{"compound": "clean Cu(111) single-crystal surface", "system": "ordered monolayer of the phosphonic acid C10H6F17O3P (R-PO(OH)2 → RPO3H* + ½ H2, R = 1H,1H,2H,2H-perfluorodecyl), molecular coverage 3.04 nm⁻², 1 per periodic cell", "method": "r2SCAN+rVV10 on rev-vdW-DF2 geometries", "remark": "not checked against measurements", "monolayer formation energy per molecule from the uncoated substrate and the vapor (negative values favorable) [eV]": -2.27, "surface work function prior to functionalisation [eV]": 4.94}
{"compound": "bare monoclinic HfO2(-111)", "system": "ordered monolayer of the sulfonic acid C8H18O3S (R-SO3H → RSO3* + H*, R = octyl, H* on a surface anion), 4.58 molecules per nm², 2 per cell", "method": "BEEF-vdW on rev-vdW-DF2 geometries", "remark": "not checked against measurements", "monolayer formation energy per molecule from the uncoated substrate and the vapor (negative values favorable) [eV]": -2.19}
{"compound": "clean Mo(110) single-crystal surface", "system": "ordered monolayer of the amine C4H11N (R-NH2 → RNH2*, R = butyl), molecular coverage 3.58 nm⁻², 1 per periodic cell", "method": "rev-vdW-DF2", "remark": "not checked against measurements", "monolayer formation energy per molecule from the uncoated substrate and the vapor (negative values favorable) [eV]": -1.39, "reaction energy per unit area relative to the uncoated surface and gas-phase molecules (negative = favorable) [eV/nm²]": -5.0, "surface work function prior to functionalisation [eV]": 4.86}
{"compound": "pristine (0001) face of the α polymorph of Al2O3", "system": "ordered monolayer of the alcohol C10H5F17O (R-OH → RO* + H*, R = 1H,1H,2H,2H-perfluorodecyl, H* on a surface anion), molecular coverage 3.41 nm⁻², 2 per periodic cell", "method": "BEEF-vdW on rev-vdW-DF2 geometries", "remark": "not checked against measurements", "monolayer formation energy per molecule from the uncoated substrate and the vapor (negative values favorable) [eV]": -2.30}